With r2SCAN+SOC, we obtain for SnGa2Pd3Sr3 (Imm2) (remark: doubtful: it includes the strain energy of another functional's geometry) an E_form of -0.7 eV atom⁻¹.
With PET-OMAD-S (machine-learned potential), we obtain for SnHf2 (I4/mcm) an E_form of -0.4 eV atom⁻¹.
With BEEF-vdW, we obtain for ZnCu2GeTe3Se (P1) (P1 configuration, 42% heteroatomic pairs) (remark: doubtful: it includes the strain energy of another functional's geometry) an E_form of -0.2 eV atom⁻¹.
Calculations on AlIn4Sb2As3 (R3m) with DFT (PBEsol) yield an E_form of -0.1 eV atom⁻¹.
Calculations on KSbF4 (C2) with DFT-LDA (remark: doubtful: it includes the strain energy of another functional's geometry) yield an E_form of -2.7 eV atom⁻¹.
Calculations on PtNb5 (C2/m) with WC (remark: doubtful: it includes the strain energy of another functional's geometry) yield an E_form of -0.2 eV atom⁻¹.
Calculations on Hf2Se5S (Pm) with rev-vdW-DF2 yield an E_form of -1.1 eV atom⁻¹.
Calculations on CuAg4Co3 (P2/m) with r2SCAN meta-GGA yield an E_form of 0.4 eV atom⁻¹.
With DFT (PBEsol), we obtain for MgCa3S4 (Cmmm) an E_form of -2.0 eV atom⁻¹.
With DFT (PBEsol), we obtain for Sc3Ag3CrSe8 (R-3m) an E_form of -0.9 eV atom⁻¹.
Calculations on SnHg3Se3Te (Amm2) with N12 yield an E_form of -0.1 eV atom⁻¹.
With HSE06 hybrid DFT, we obtain for HgTa3N (Cmcm) (remark: doubtful: it includes the strain energy of another functional's geometry) an E_form of -0.4 eV atom⁻¹.
With r2SCAN meta-GGA, we obtain for CoRb3H6 (Fm-3m) an E_form of -0.3 eV atom⁻¹.
Calculations on Ca3ZnO (Pm-3m) with r2SCAN meta-GGA yield an E_form of -1.3 eV atom⁻¹.
Calculations on CdPb4S4Se (R3m) with HSE06 hybrid DFT yield an E_form of -0.6 eV atom⁻¹.
Calculations on LaO2 (I4_1/amd) with SevenNet-l3i5 (machine-learned potential) yield an E_form of -2.5 eV atom⁻¹.
Calculations on Ta2ScYO8 (I-4) with DFT (PBEsol) yield an E_form of -3.3 eV atom⁻¹.
Calculations on AlInIr6 (P4/mmm) with DFT (PBEsol) yield an E_form of -0.1 eV atom⁻¹.
With HSE06 hybrid DFT, we obtain for Co2PdAl4 (Imm2) an E_form of -0.3 eV atom⁻¹.
Calculations on YCd2Al2 (I4/mmm) with DFT-LDA yield an E_form of -0.2 eV atom⁻¹.
Calculations on CoFeAs (P-62m) with DFT-LDA yield an E_form of -0.2 eV atom⁻¹.
With PET-MAD-S 1.6 (machine-learned potential), we obtain for BaInSiF (P4/nmm) an E_form of -1.7 eV atom⁻¹.
With PET-OMat-S (machine-learned potential), we obtain for Mo6AlNb (P4/mmm) an E_form of 0.0 eV atom⁻¹.
Calculations on ReCaF6 (R-3m) with HSE06 hybrid DFT yield an E_form of -2.9 eV atom⁻¹.